{"compound": "the reaction MoH2Cp2* + H* → MoHCp2* + H2* on Mo(110) precovered with 4.6 H per nm²", "system": "1.75 nm² cell", "method": "harmonic transition-state theory on rev-vdW-DF2", "remark": "this method missed its lab check on clean surfaces' barriers; only an estimate, as no saddle converged; may be too fast, as any rise to the separated fragments isn't counted", "log10 of the forward rate constant in s⁻¹ at 200 °C, per site at unit coverages": -11.9, "log10 of the forward rate constant in s⁻¹ at 300 °C, per site at unit coverages": -7.5, "log10 of the forward rate constant in s⁻¹ at 400 °C, per site at unit coverages": -4.4}
{"compound": "reaction MoH2Cp2* + H* → MoHCp2* + H2* on Si-terminated hexagonal MoSi2(10-11)", "method": "harmonic transition-state theory on RPBE//rev-vdW-DF2", "log10 of the forward rate constant in s⁻¹ at 200 °C, per site at unit coverages": 3.3, "log10 of the forward rate constant in s⁻¹ at 300 °C, per site at unit coverages": 4.9, "log10 of the forward rate constant in s⁻¹ at 400 °C, per site at unit coverages": 6.1}
{"compound": "H abstraction from adsorbed SiH₂OC(CH₃)(CHC(CH₃)(O)), giving SiHOC(CH₃)(CHC(CH₃)(O))* + H*, on Co(0001)", "method": "harmonic transition-state theory on r2SCAN+rVV10//rev-vdW-DF2", "remark": "the same calculation in rev-vdW-DF2 missed its lab check on barriers; the barrier may be far too high, as the path may not begin at the reactant's lowest pose", "200 °C forward rate constant, log10(k/s⁻¹)": 9.1, "300 °C forward rate constant, log10(k/s⁻¹)": 9.9, "400 °C forward rate constant, log10(k/s⁻¹)": 10.5, "log10 of the reverse rate constant in s⁻¹ at 300 °C, per site at unit coverages": 8.4}
{"compound": "SiH₄* + F* → SiH₃* + HF* on Si-terminated tetragonal WSi₂(112)", "method": "harmonic transition-state theory on r2SCAN+rVV10//rev-vdW-DF2", "remark": "the same calculation in rev-vdW-DF2 missed its lab check on barriers", "log10 of the forward rate constant in s⁻¹ at 200 °C, per site at unit coverages": -9.5, "log10 of the forward rate constant in s⁻¹ at 300 °C, per site at unit coverages": -5.9, "log10 of the forward rate constant in s⁻¹ at 400 °C, per site at unit coverages": -3.3, "log10 of the reverse rate constant in s⁻¹ at 300 °C, per site at unit coverages": 2.7}
{"compound": "reaction Rh(cod)* → Rh(cyclo[CH2CH2CHCHCH2CHCHCH])* + H* on Rh(111) precovered with 4.0 N per nm²", "system": "1.01 nm² cell, cod: 1,5-cyclooctadiene", "method": "harmonic transition-state theory on rev-vdW-DF2", "remark": "this method missed its lab check on clean surfaces' barriers; the barrier may be too low, as DFT didn't follow the whole path", "200 °C forward rate constant, log10(k/s⁻¹)": 3.0, "300 °C forward rate constant, log10(k/s⁻¹)": 4.8, "400 °C forward rate constant, log10(k/s⁻¹)": 6.0, "log10 of the reverse rate constant in s⁻¹ at 300 °C, per site at unit coverages": 8.3}
{"compound": "the reaction SiOC(CF3)(CHC(CF3)(O))* → hfac* + Si* on Ir(111)", "system": "hfac: hexafluoroacetylacetonate", "method": "harmonic transition-state theory on r2SCAN+rVV10//rev-vdW-DF2", "remark": "the same calculation in rev-vdW-DF2 missed its lab check on barriers", "200 °C forward rate constant, log10(k/s⁻¹)": 3.4, "300 °C forward rate constant, log10(k/s⁻¹)": 5.1, "400 °C forward rate constant, log10(k/s⁻¹)": 6.4, "log10 of the reverse rate constant in s⁻¹ at 300 °C, per site at unit coverages": 8.1}
{"compound": "dissociation of adsorbed SiF₂I₂ into adsorbed SiF₂I and an adsorbed I atom on Si-terminated IrSi(011) (axes b < a < c)", "method": "harmonic transition-state theory on rev-vdW-DF2", "remark": "this method missed its lab check on barriers", "200 °C forward rate constant, log10(k/s⁻¹)": 11.9, "300 °C forward rate constant, log10(k/s⁻¹)": 12.1, "400 °C forward rate constant, log10(k/s⁻¹)": 12.3, "log10 of the reverse rate constant in s⁻¹ at 300 °C, per site at unit coverages": -4.0, "log₁₀ of the surface reaction probability per collision from the gas phase at 300 °C": -0.2}
{"compound": "conversion of adsorbed CH₂CHCHCH and adsorbed oxygen into adsorbed CHCHCHCH and adsorbed OH on Ru(0001)", "method": "harmonic transition-state theory on RPBE//rev-vdW-DF2", "log10 of the forward rate constant in s⁻¹ at 200 °C, per site at unit coverages": -3.3, "log10 of the forward rate constant in s⁻¹ at 300 °C, per site at unit coverages": -0.5, "log10 of the forward rate constant in s⁻¹ at 400 °C, per site at unit coverages": 1.5, "log10 of the reverse rate constant in s⁻¹ at 300 °C, per site at unit coverages": 2.2}
{"compound": "reaction CH* → C* + H* on Si-terminated TiSi(210) (axes b < c < a)", "method": "harmonic transition-state theory on r2SCAN+rVV10//rev-vdW-DF2", "remark": "the same calculation in rev-vdW-DF2 missed its lab check on barriers", "200 °C forward rate constant, log10(k/s⁻¹)": -2.7, "300 °C forward rate constant, log10(k/s⁻¹)": 0.0, "400 °C forward rate constant, log10(k/s⁻¹)": 2.0}
{"compound": "the reaction Rh(CH2CHCH)(CO)2* → Rh(CO)2* + CH2CHCH* on Si-terminated MnP-type RhSi(011) (axes b < a < c)", "method": "harmonic transition-state theory on optB88-vdW//rev-vdW-DF2", "remark": "the same calculation in rev-vdW-DF2 missed its lab check on barriers", "200 °C forward rate constant, log10(k/s⁻¹)": 13.0, "300 °C forward rate constant, log10(k/s⁻¹)": 13.1, "400 °C forward rate constant, log10(k/s⁻¹)": 13.1, "log10 of the reverse rate constant in s⁻¹ at 300 °C, per site at unit coverages": 8.7}
{"compound": "reaction NiCp2* + H* → Ni(Cp)* + CpH* on Si-terminated NiSi2(111)", "method": "harmonic transition-state theory on r2SCAN+rVV10//rev-vdW-DF2", "remark": "the same calculation in rev-vdW-DF2 missed its lab check on barriers; the path may rise further; only an estimate, as no saddle converged", "log10 of the forward rate constant in s⁻¹ at 200 °C, per site at unit coverages": 7.5, "log10 of the forward rate constant in s⁻¹ at 300 °C, per site at unit coverages": 8.6, "log10 of the forward rate constant in s⁻¹ at 400 °C, per site at unit coverages": 9.3, "log10 of the reverse rate constant in s⁻¹ at 300 °C, per site at unit coverages": -9.4}
{"compound": "surface step RhCl₃* + AlCl₂* → AlCl₃* + RhCl₂* on the Al/Rh-terminated (110) face of RhAl", "method": "harmonic transition-state theory on r2SCAN+rVV10//rev-vdW-DF2", "remark": "the same calculation in rev-vdW-DF2 missed its lab check on barriers; the path may rise further; only an estimate, as no saddle converged", "log10 of the forward rate constant in s⁻¹ at 200 °C, per site at unit coverages": 7.8, "log10 of the forward rate constant in s⁻¹ at 300 °C, per site at unit coverages": 8.6, "log10 of the forward rate constant in s⁻¹ at 400 °C, per site at unit coverages": 9.1, "log10 of the reverse rate constant in s⁻¹ at 300 °C, per site at unit coverages": 2.9}